{"compound": "HoCrO4", "space_group": "I4122", "method": "r²SCAN+U shifted to the HSE06 gap", "remark": "4f levels left out", "computed E_onset − Eg [eV]": 0.36, "photon energy at which the direct absorption coefficient reaches 10 μm⁻¹ [eV]": 2.35, "absorption coefficient at 589 nm from direct transitions [per μm]": 0.00, "ideal solar cell efficiency for a 0.5 μm thick absorber with direct absorption only [%]": 9.2}
{"compound": "K2HoErTe4", "space_group": "P2/m", "method": "r²SCAN+rVV10 shifted to the HSE06 gap", "remark": "4f levels left out", "computed E_onset − Eg [eV]": 1.01, "photon energy at which the direct absorption coefficient reaches 10 μm⁻¹ [eV]": 2.99, "absorption coefficient at 589 nm from direct transitions [per μm]": 0.00, "ideal solar cell efficiency for a 0.5 μm thick absorber with direct absorption only [%]": 3.4}